Hf3SnO8 in Pm-3m / r2SCAN / formation enthalpy: -3.3 eV atom⁻¹
Hf5S2Se8 in P-3m1, +3% biaxial strain in the (0001) plane / PBE+D3(BJ) / unit-cell edge length a: 3.805 Å / cell parameter along the c axis: 29.68 Å / calculated density: 7.088 g/cc / average nearest-neighbor distance: 2.655 Å / distance from sulfur to the closest atom in its first coordination shell: 2.566 Å / largest S–ligand distance in the first coordination shell: 2.566 Å
Li2TaNbO6 in Amm2, at 10 GPa / PBEsol / largest Nb–ligand distance in the first coordination shell: 1.956 Å / relative volume variation: -10.92 %
MgO in P63mc / HSE06@PBE / calculated minimum vertical band gap: 5.060 eV [experiment: MgO (magnesia, Fm-3m): band gap = 7.8 eV]
OsSeTe in Pmn21 / PET-MAD-S 1.6 (machine-learned potential) / Hill-averaged shear modulus GH: 90.09 GPa / Young's modulus E in the Hill approximation: 218.4 GPa / Poisson's ratio from the Hill-averaged bulk and shear moduli: 0.212 / isotropic aggregate VP: 4.859 km s⁻¹ / speed of sound (shear waves, polycrystal): 2.936 km s⁻¹ / Debye temperature from elastic constants: 350.2 K
CaVAsO6 in Cm, +1% biaxial strain in the (001) plane / mBJ (remark: doubtful) / electron effective mass: 8.12 m0
KBi4O6I in P6/mmm / LDA / lowest q = 0 optical phonon frequency ν_opt (minus sign if imaginary): -81.82 cm^-1
Sb2Ga2PAs3 in Cm / SevenNet-0 (machine-learned potential) / lowest q = 0 optical phonon frequency ν_opt (minus sign if imaginary): 29.17 cm^-1
SiSCl2 in C2/m / vdW-DF / density of states within about 0.2 eV of the Fermi energy: 0.256 states/eV per atom
Hf3TiN4 in Cmmm / r2SCAN / unit-cell edge length a: 6.292 Å / unit cell dimension b: 8.916 Å / cell parameter along the c axis: 3.159 Å / calculated density: 11.98 g/cc / average nearest-neighbor distance: 2.225 Å / distance from hafnium to the closest atom in its first coordination shell: 2.229 Å
TiFeTe4 in P2/m / rVV10 / distance from iron to the closest atom in its first coordination shell: 2.648 Å / largest Fe–ligand distance in the first coordination shell: 2.708 Å
AuInSTe in I212121 / PBEsol / formation enthalpy: -0.2 eV atom⁻¹